First-principles data

crystal	space group	case	functional	remark	result
orthorhombic hafnium(IV) oxide	No. 29	Y(Hf)-Ta(Hf) pair, charge -1, spin 1/2, about C1 symmetry, nucleus: O with 3 Hf at 2.13 to 2.25 Å and 1 Ta at 2.14 Å, 2.14 Å from the atom with the most spin	HSE	the electron may be partly the host's own; the sign means little, as η is near 1	e²qQ/h for ¹⁷O 1.02 MHz; η 0.96
m-zirconium(IV) oxide	-	W(Zr), charge +1, spin 1/2, about C1 symmetry, nucleus: O with 1 W at 2.04 Å and 3 Zr at 2.19 to 2.33 Å, 2.04 Å from the atom with the most spin	r²SCAN on HSE06 geometries	-	e²qQ/h for ¹⁷O -2.29 MHz; site spin magnetisation (Voronoi-cell integration) 0.023 electrons
sapphire (aluminum(III) oxide)	-	Ga(Al)-C(Al) pair, charge 0, spin 1/2, about C1 symmetry, nucleus: O with 4 Al at 1.84 to 1.97 Å, 2.56 Å from the atom with the most spin	r²SCAN on HSE06 geometries	this charge is never the stable one	e²qQ/h for ¹⁷O 2.45 MHz; site spin magnetisation (Voronoi-cell integration) 0.019 electrons